Simulation summary

Q: What does r²SCAN on HSE06 geometries give for O-site N next to a Zn-on-Ga antisite in ZnGaInO4 (space group P2/m) (Ga and Zn ordered in rows, charge +1, spin 1/2, on the O site with 2 Ga and 2 Zn at a mean 1.99 Å, about Cs symmetry, nucleus: In with 5 O at 2.10 to 2.17 Å, 4.1 Å from the atom with the most spin, mean of 2 alike) (remark: this charge is never the stable one)?
A: The e²Qq/h of ¹¹⁵In is 255 MHz and the spin density integrated over the atom's Voronoi cell is 0.001 electrons.

Q: What does transition-state theory on HSE06-D3(BJ)//r²SCAN+rVV10 give for the reaction N-H* + Ru(cymene)(chd) → N-Ru(cymene)(chd·H)* (Ru(cymene)(chd) = (1,3-cyclohexadiene)(p-cymene)ruthenium) at a full inhibitor layer of acetic acid (bound by AcOH + NH2* → C2H3O2* + NH3; 4.3 per nm²) on a-Si3N4 surface bearing 4.3 NH2 groups and 4.3 NH groups per nm² (1.16 nm² periodic slab, gas held at 10 Pa) (remark: not checked against measurements; a spectator ligand has slipped on or left its metal; its edge-sharing tetrahedra may be unusually reactive; one patch of a glass that a learned potential made; the product can fall back, so it assumes a further step that takes 1 s; the slab has a lower form; with estimated vibrations)?
A: The lg(r_net / s⁻¹) per site, competing pathways excluded, T = 150 °C is -30.0, the lg(r_net / s⁻¹) per site, competing pathways excluded, T = 250 °C is -27.2 and the lg(r_net / s⁻¹) per site, competing pathways excluded, T = 350 °C is -25.2.

Task: estimate the HSE result for Si on O's site in monoclinic HfO2 (space group P21/c) (on the 4e site with 3 Hf + 1 O neighbours at a mean 2.19 Å) (remark: the host's gap may be too narrow).
Answer: (+4/+2) transition level above the valence band 3.35 eV, (+4/+2) transition level below the conduction band 2.34 eV, (+2/0) transition level above the valence band 4.30 eV, (+2/0) transition level below the conduction band 1.38 eV, (0/−2) transition level above the valence band 4.76 eV and (0/−2) transition level below the conduction band 0.92 eV

Q: What does r²SCAN-D4//PBE0-D3(BJ) give for the gas-phase reaction CoF3 → CoF2 + F (remark: the program warned about an electronic state)?
A: The bond strength as the dissociation enthalpy at T = 298 K is 344.6 kJ/mol.

Q: What does a collision-limit estimate on ωB97M-V//PBE0-D3(BJ) give for the gas-phase reaction Cu(hfac)2(SMe2) → Cu(hfac)2 + Me2S (hfac: hexafluoroacetylacetonato) (remark: not checked against measurements)?
A: The upper limit of log10 k∞ (k∞ in s⁻¹) at 200 °C is 11.6 and the upper limit of log10 k∞ (k∞ in s⁻¹) at 300 °C is 12.7.

Task: estimate the RPBE on r²SCAN+rVV10 geometries result for one Li atom on free-standing graphene with a single C vacancy (remark: not checked against measurements).
Answer: E_b for penetration through the sheet, from the landing site 2.74 eV

Q: What does GGA-PBEsol give for 4H-structured BiAlO3 (at equilibrium lattice parameters) (remark: not checked against measurements; the 4H hexagonal cell's phonons weren't tested)?
A: The E − E_perovskite is 245.1 meV per formula unit.

Task: estimate the scalar-relativistic Hartree-Fock result for an isolated pair of neutral Y and La atoms (lowest electronic state found, relative to the separate atoms) (remark: not checked against measurements).
Answer: interaction energy ΔE_int at 0.35 Å 8432.3 eV, interaction energy ΔE_int at 0.4 Å 5786.6 eV, interaction energy ΔE_int at 0.45 Å 4155.4 eV, interaction energy ΔE_int at 0.5 Å 3084.3 eV, interaction energy ΔE_int at 0.6 Å 1776.5 eV and interaction energy ΔE_int at 0.7 Å 1040.2 eV